SiI* → I* + Si* on Mo(110) by optB88-vdW//rev-vdW-DF2 (remark: the same calculation in rev-vdW-DF2 missed its lab check; the saddle is mainly another motion than the bond's breaking) → forward activation barrier from the adsorbed reactant 0.14 eV
amorphous 3:1:2 indium-gallium-zinc oxide, O atom (bonded to 2 In, 1 Ga and 1 Zn at 1.97 to 2.25 Å), defect-free, quenched sample 5 by DFT-r2SCAN (remark: such values missed their lab check; a learned potential made the glass) → ¹⁷O NMR quadrupolar coupling parameter C_Q 2.22 MHz, η_Q 0.52
gas-phase reaction AlH2(NEt2) → AlH2 + NEt2 by ωB97M(2)//PBE0-D3(BJ) (remark: not checked against measurements) → enthalpy of bond dissociation at 298 K 399.5 kJ mol⁻¹
gaseous Si(NMe2)3, name: tris(dimethylamido)silicon by ωB97M-V//ωB97X-D3(BJ) → cation relaxation energy (E_relaxed − E_neutral geometry) -1.39 eV, ΔE for anion relaxation from the neutral equilibrium structure -0.94 eV
beta-Si3N4, substitutional cadmium impurity at the silicon site, charge -2 by DFT-r2SCAN (remark: such values missed their lab check) → initial-state N 1s core-level binding-energy shift relative to the perfect crystal, averaged over 4 atoms 2.1 Å from the defect center -2.46 eV, initial-state ΔBE(N 1s) vs. defect-free crystal (single atom at r = 3.0 Å from defect center) -0.83 eV, initial-state ΔBE(N 1s) vs. defect-free crystal (single atom at r = 3.2 Å from defect center) -0.84 eV, initial-state ΔBE(N 1s) vs. defect-free crystal (single atom at r = 3.4 Å from defect center) -0.82 eV
unimolecular decomposition of RuI2(CO)(g) to RuI(CO)(g) and I(g) by ωB97M-V//ωB97X-D3(BJ) (remark: not checked against measurements; a ground state's spin is unsure) → bond dissociation energy (BDE) at 0 K 2.28 eV
H–Si(100)(2×1) with one Si–H bond per dimer atom, band of the Hf-N stretch of N bonded to two C and Hf (mixed with the rock of CH3 bonded to C; skeletal bend at N bonded to two C and Hf; 3 modes per cell) at the reacting site after the step Si-H* + Hf(NEtMe)4 → Si-Hf(NEtMe)3* + HNEtMe, 1.2 nm² cell by r2SCAN+rVV10 (remark: not checked against measurements; this method's intensities are noisy on Si and Ge, and weak ones by twofold or more; the product may have lower forms) → I_IR per cell (E ⊥ surface) 2.7 km/mol
alpha-quartz SiO2, iron at an interstitial site, net spin 4 μB at charge +2 and 3 μB at charge +1 by DFT-HSE06 (remark: such values missed their lab check) → relaxation energy in charge state +2, from the equilibrium geometry of charge state +1 1.03 eV, relaxation energy in charge state +1, from the equilibrium geometry of charge state +2 1.23 eV
the gas-phase dissociative ionization e⁻ + BMeCl → BMe + Cl⁺ + 2 e⁻ by CCSD(T)//ωB97X-D3(BJ) (remark: not checked against measurements) → thermodynamic energy threshold E_thr at 0 K 16.83 eV
barium-doped TiO2 anatase (1 Ba in place of titanium and 1 vacant oxygen site in 12 formula units), lowest arrangement found, stress-free, space group P1, the ideal anatase cell's axes a ≤ b by PBEsol on r2SCAN+rVV10 geometries (remark: not checked against measurements; the anatase cell is partly reconstructed) → average a-axis dynamical effective charge of titanium 5.72 e, mean Born effective charge Z*_bb of Ti 6.19 e, mean cc component of the Born effective charge tensor of Ti 5.37 e, average a-axis dynamical effective charge of barium 3.12 e, mean Born effective charge Z*_bb of Ba 2.55 e, mean cc component of the Born effective charge tensor of Ba 3.20 e
MeOH adsorbed on bare W(110), coverage 0.88 per nm², intact by rev-vdW-DF2 (remark: the same calculation in r2SCAN+rVV10 missed its lab check) → adsorption energy E_ads (negative = exothermic) -0.90 eV
adsorbed N(CH3)3 on the Al/Co-terminated (110) surface of CoAl, 0.91 nm² cell by r2SCAN+rVV10//rev-vdW-DF2 (remark: not checked against measurements; the slab's lower magnetic state isn't used) → average E_ads at 1.1 adsorbates/nm², negative for exothermic adsorption -0.97 eV, average E_ads at 2.2 adsorbates/nm², negative for exothermic adsorption -0.84 eV
iodine atom replacing sulfur in a free-standing 2H-MoS2 monolayer by DFT-HSE06 (remark: such sites, shapes and spins missed their lab check) → total spin magnetisation (q = -1) 2 Bohr magnetons, separation between the I atom and its closest neighbour, Mo, for q = -1 2.96 angstrom, Bader charge of the I atom in charge state -1 -0.30 e
zinc-blende GaAs (F-43m), vacancy of As next to interstitial H, charge +1, spin 1/2, about Cs symmetry, nucleus: As with 4 Ga at 2.44 to 2.48 Å, 2.48 Å from the atom with the most spin, mean of 2 alike by r2SCAN on HSE06 geometries (remark: this charge is never the stable one; the isotropic part lacks core polarization; in a test radical the isotropic part was over 25% off the all-electron value) → ⁷⁵As isotropic hyperfine coupling constant a_iso 71.2 MHz, ⁷⁵As dipolar hyperfine coupling A_dip (A∥ = A_iso + 2A_dip) 11.6 MHz
C (Fd-3m), tin substitutional, neutral by r2SCAN + T-matrix and Boltzmann transport (remark: this method missed its lab check; rough, as it's largely extrapolated to long waves) → phononic thermal conductivity at 300 K with 1 × 10²¹ defects per cubic centimetre 111 W m⁻¹ K⁻¹
phosphosilicate glass (PSG) with P:Si = 1:8 (Si32P4O74 model), one HF molecule, at one cell's lowest site, centred 2.61 Å from the nearest atom of the undisturbed glass, closest contact H to O 1.53 Å, at rest by r2SCAN+rVV10 (remark: the glass is a bond-switching model) → highest harmonic vibrational wavenumber of the guest in the rigid glass 3060 1/cm, rigid-host harmonic frequency ω of guest mode 2 (in descending order of frequency) 990 1/cm, 3rd highest harmonic frequency of the guest (host atoms fixed) 830 1/cm, harmonic vibrational frequency of the guest's 4th highest mode with the glass atoms frozen 230 1/cm, harmonic vibrational frequency of the guest's 5th highest mode with the glass atoms frozen 150 1/cm, harmonic vibrational frequency of the guest's 6th highest mode with the glass atoms frozen 110 1/cm
freestanding (0001)-oriented film of wurtzite ZnO (P63mc, 6 cation layers thick), 2×2 cell, with 2 × (NH2⁻ added on the positive face and H⁺ added on the negative face) per 36 Å² cell by PBEsol on r2SCAN+rVV10 geometries (remark: not checked against measurements) → E_surf (mean of both faces, relative to the crystal and free NH3 at 0 K) 0.57 J m-2, energy relative to bulk wurtzite (P63mc) and isolated NH3 at 0 K 107.4 meV per cation
Cu (Fm-3m), rhodium replacing copper at the 60-degree (1/2)⟨110⟩ dislocation, Burgers vector 1/2⟨110⟩, line along ⟨110⟩, glide plane (111), one defect per 7.6 Å of line by r2SCAN on PBEsol geometries (remark: this method missed its lab check) → segregation energy to the dislocation, sign chosen so that positive means attraction 0.09 eV
Sn-doped β-Ga2O3 (C2/m, 4.17% of Ga sites substituted, 1.6×10²¹ cm⁻³), periodic array of neutral dopants, site beside 6 O, at the undoped r2SCAN lattice, site symmetry m by DFT-r2SCAN (remark: the same calculation in HSE06 missed its lab check) → change in the electron optical mass on including SOC (rigid bands of the undoped host filled with as many electrons) 0.0 %
amorphous In-Ga-Zn oxide (In:Ga:Zn = 5:1:3), O atom (bonded to 3 In and 1 Zn; 2.76 Å from the defect) at interstitial H (charge +1; as a hydroxyl; nearest metals Zn at 2.4 Å, In at 2.7 Å, In at 2.9 Å, In at 2.9 Å and In at 2.9 Å) by DFT-r2SCAN (remark: such values missed their lab check; a learned potential made the glass; includes a lasting rearrangement of the glass) → ¹⁷O NMR quadrupolar coupling parameter C_Q 3.21 MHz, η_Q 0.66
bare (-111) surface of monoclinic HfO2, ligand transfer O* + SO2Cl2 → O-SO2Cl* + Cl*, which hands Cl to a top Hf atom (originally bonded to 6 O), 1.31 nm² cell by RPBE//r2SCAN+rVV10 (remark: not checked against measurements) → E_ads before reaction (negative = bound) 0.68 eV
hydroxylated α-Al2O3(0001), with 15.3 bridging OH per nm², O atom (in C10H14IrO4; bonded to C and Ir; O-C 1.29 Å, O-Ir 2.05 Å) of the adsorbed product of the step O-H* + Ir(acac)3 → O-Ir(acac)2* + Hacac, coverage 0.73 per nm² by PBEsol ΔSCF on r2SCAN+rVV10 geometries (remark: its lab check passed, but had no case like this; the product may have lower forms) → BE(O 1s) relative to E_vac of the surface prior to adsorption (single-line experimental calibration) 535.95 eV, ΔBE(O 1s) vs. the substrate peak 1.61 eV
reaction Bi(SiH3)2(g) + e⁻ → Bi(SiH3)⁺(g) + SiH3(g) + 2e⁻ by PBE0-D3(BJ)//ωB97X-D3(BJ) (remark: not checked against measurements) → thermodynamic energy threshold E_thr at 0 K 9.62 eV
gas-phase reaction e + CH2ClBr → CH2Cl + Br⁺ + 2e by r2SCAN-D4//ωB97X-D3(BJ) → thermodynamic energy threshold E_thr at 0 K 14.39 eV
GaAs:Ge (F-43m, N_Ge = 3.4×10²⁰ cm⁻³, 1.56% of Ga sites), periodic array of neutral dopants, at the undoped r2SCAN lattice, no spin-orbit coupling by DFT-r2SCAN (remark: not checked against measurements) → number of delocalised electrons contributed per dopant 1
reaction TiF4* + Si* → TiF3* + SiF* on Si-terminated C54-TiSi2(111) precovered with 8.8 Si per nm², 1.36 nm² cell by rev-vdW-DF2 (remark: the barrier may be too low, as DFT didn't follow the whole path; DFT didn't follow the whole path) → titanium-fluorine distance in the activated complex (bond being broken) 1.93 angstrom, F···Si distance in the TS geometry (bond making) 2.18 angstrom, ν‡ (magnitude of the imaginary frequency, fixed slab) 126 1/cm, net Bader charge of the adsorbate at the transition state -0.04 e, change in forward activation energy on including zero-point energy -0.02 eV
gaseous Si(nPr)Cl3, name: trichloro(propyl)silane by ωB97M-V//ωB97X-D3(BJ) → electron affinity E(optimized neutral) − E(optimized anion) 0.26 eV
InGaZnO4 (amorphous, low density, 5.53 g/cm³), Ga atom (neighbours O at 1.85, 1.88 and 1.88 Å; H at 1.55 Å; nearest metal Zn at 3.09 Å; 1.55 Å from the defect) at an O vacancy holding one H (charge -1; as H on metal; the missing O was bonded to 1 Ga and 2 Zn; nearest metals Ga at 1.6 Å, Zn at 2.4 Å, Zn at 2.8 Å, Zn at 3.3 Å and Ga at 3.3 Å) by DFT-r2SCAN (remark: such values missed their lab check; a learned potential made the glass; metals trap two of the electrons, and in HSE06 such forms are almost never as stable as charge +1) → gallium-71 quadrupolar coupling C_Q -25.1 MHz, η_Q 0.04
reaction Ru(EtCp)2* → Ru(cyclo[C(CHCH3)CHCHCHCH])(EtCp)* + H* on Ru(0001) by optB88-vdW//rev-vdW-DF2 (remark: the same calculation in rev-vdW-DF2 missed its lab check) → forward activation barrier from the adsorbed reactant 0.52 eV, apparent activation barrier, referenced to the gas-phase reactant -0.93 eV
wurtzite Al0.67Sc0.33N doped with 8.33% B on the cation sites, stress-free, one quasi-random Al28Sc16B4N48 cell, uniform polarization reversal through the layered hexagonal structure by DFT-PBEsol (remark: the same calculation in r2SCAN+rVV10 missed its lab check; real films switch at far lower fields) → forward intrinsic coercive field (maximum-slope estimate from the switching path) 12.3 MV/cm, intrinsic coercive field from the maximum slope of the switching path, backward 12.3 MV/cm
the reaction Sc(Me-amd)3* → Sc(CH3NC(CH3)NCH2)(Me-amd)2* + H* on Al/Sc-terminated Al3Sc(111), Me-amd: N,N'-dimethylacetamidinate by harmonic transition-state theory on RPBE//rev-vdW-DF2 (remark: the reactant is unbound in this method, so this means little) → log10 of the forward rate constant in s⁻¹ at 200 °C 2.7, log10 of the forward rate constant in s⁻¹ at 300 °C 4.5, log10 of the forward rate constant in s⁻¹ at 400 °C 5.8
wz-Al0.75Sc0.25N with O impurities on 6.25% of anion lattice sites, compensated by vacancies on 2.08% of cation lattice sites, (0001) film at +1% biaxial strain, one quasi-random Al35Sc12N45O3 cell, single domain by DFT-PBEsol (remark: not checked against measurements) → piezoelectric tensor component e33 2.43 C/m2, piezoelectric tensor component e31 -0.64 C/m2, piezoelectric tensor component e15 -0.21 C/m2, e31,f -2.05 C/m2